When Sc2Cu3Ga (R-3m) is calculated with PET-OMat-S (machine-learned potential), the elastic constant C44 is 39.83 GPa, the Poisson's ratio (Hill average) is 0.289, the longitudinal speed of sound in a polycrystal is 5.100 km/s, the transverse speed of sound in a polycrystal is 2.778 km/s and the elastic Debye temperature is 368.9 K.
When GaCoPdSc (#216) is calculated with HSE06 (remark: not the ground state), the elastic constant C44 is 73.78 GPa, the largest spin moment on one atom is 1.765 μB, the Poisson's ratio (Hill average) is 0.295, the longitudinal speed of sound in a polycrystal is 5.079 km/s, the transverse speed of sound in a polycrystal is 2.737 km/s and the elastic Debye temperature is 366.7 K.
When ZrAuAl (F-43m) is calculated with r2SCAN, the elastic constant C44 is 68.47 GPa, the Poisson's ratio (Hill average) is 0.297, the longitudinal speed of sound in a polycrystal is 4.971 km/s, the transverse speed of sound in a polycrystal is 2.670 km/s and the elastic Debye temperature is 323.1 K.
We ran PET-OMAD-S (machine-learned potential) on InKO₂ (#194) and found that its elastic constant C44 is 36.46 GPa, its Poisson's ratio (Hill average) is 0.277, its longitudinal speed of sound in a polycrystal is 5.386 km/s, its transverse speed of sound in a polycrystal is 2.989 km/s and its elastic Debye temperature is 407.5 K.
When Ga₂Hf₅C₃ (#166) is calculated with PET-OMAD-S (machine-learned potential), the elastic constant C44 is 106.4 GPa, the Poisson's ratio (Hill average) is 0.214, the longitudinal speed of sound in a polycrystal is 4.895 km/s, the transverse speed of sound in a polycrystal is 2.953 km/s and the elastic Debye temperature is 392.1 K.
We ran EAM (force field) on CuAuCo₂ (#123) (remark: doubtful: it relaxed to a cell whose proportions differ from the given one's by over 8%) and found that its elastic constant C44 is 72.30 GPa, its Poisson's ratio (Hill average) is 0.360, its longitudinal speed of sound in a polycrystal is 4.142 km/s, its transverse speed of sound in a polycrystal is 1.935 km/s and its elastic Debye temperature is 277.8 K.
We ran PET-MAD-S 1.6 (machine-learned potential) on InAlAg₂ (#160) and found that its elastic constant C44 is 13.51 GPa, its Poisson's ratio (Hill average) is 0.361, its longitudinal speed of sound in a polycrystal is 3.546 km/s, its transverse speed of sound in a polycrystal is 1.653 km/s and its elastic Debye temperature is 204.6 K.
When HfCuP₂ (#129) is calculated with PBEsol, the elastic constant C44 is 68.34 GPa, the Poisson's ratio (Hill average) is 0.295, the longitudinal speed of sound in a polycrystal is 5.343 km/s, the transverse speed of sound in a polycrystal is 2.882 km/s and the elastic Debye temperature is 393.6 K.
We ran PET-MAD-S 1.6 (machine-learned potential) on BiSrRaAsO₆ (#146) and found that its elastic constant C44 is 40.73 GPa, its Poisson's ratio (Hill average) is 0.385, its longitudinal speed of sound in a polycrystal is 4.710 km/s, its transverse speed of sound in a polycrystal is 2.035 km/s and its elastic Debye temperature is 280.9 K.
When MgScPtAu (F-43m) is calculated with optPBE-vdW, the elastic constant C44 is 48.10 GPa, the Poisson's ratio (Hill average) is 0.352, the longitudinal speed of sound in a polycrystal is 3.861 km/s, the transverse speed of sound in a polycrystal is 1.845 km/s and the elastic Debye temperature is 235.8 K.
We ran PET-OMat-S (machine-learned potential) on ZnIn4P4Se (R3m) and found that its elastic constant C44 is 25.26 GPa, its Poisson's ratio (Hill average) is 0.281, its longitudinal speed of sound in a polycrystal is 4.527 km/s, its transverse speed of sound in a polycrystal is 2.498 km/s and its elastic Debye temperature is 279.8 K.
We ran Stillinger-Weber (force field) on Zn₄HgTe₅ (#119) and found that its elastic constant C44 is 20.66 GPa, its Poisson's ratio (Hill average) is 0.333, its longitudinal speed of sound in a polycrystal is 3.445 km/s, its transverse speed of sound in a polycrystal is 1.722 km/s and its elastic Debye temperature is 186.4 K.